Computed values

Q: What does ωB97M-V/SMD//B3LYP-D4 give for the intermediate in the aqueous cleavage of the Si-C bond of SiF3-C2H5 (a cluster model of a low-k film, as made or after a plasma) by acid hydrolysis with H3O⁺ (3 further explicit waters, etchant at 1 mol/L, associative path; at this point: adduct)?
A: The WBI(Si–C_leaving) is 0.79, the IAO net charge q(Si) of the central atom is 1.94 e, the IAO-derived partial atomic charge on the C being displaced is -0.74 e and the Wiberg bond index of the newly formed Si–O bond is 0.33.